CsAu2Sn2 in C2/m, (100) surface
functional: DFT-r2SCAN
surface energy per unit area: 0.22 J/m^2

GaHf4N2 in P63/mmc, (10-10) surface plane
functional: DFT-r2SCAN
surface energy per unit area: 1.86 J/m^2

Ga5Ni2Y in Immm, (100) surface plane, spin-paired calculation
functional: DFT-PBEsol
surface energy per unit area: 1.33 J/m^2

GeBrF3 in Cmc21, (001) surface
functional: r2SCAN+rVV10
remark: may be polar
surface energy per unit area: 0.14 J/m^2

Al2C in P63/mmc, (10-10) surface plane
functional: DFT-r2SCAN
surface energy per unit area: 1.27 J/m^2

Ru2LuSi2 in I4/mmm, (001) surface plane
functional: DFT-r2SCAN
surface energy per unit area: 1.65 J/m^2

Al4Co5Mn in R-3m, (11-20) surface plane
functional: DFT-r2SCAN
surface energy per unit area: 2.36 J/m^2

YCo3Ni2 in Cmmm, (041) surface
functional: DFT-r2SCAN
surface energy per unit area: 2.03 J/m^2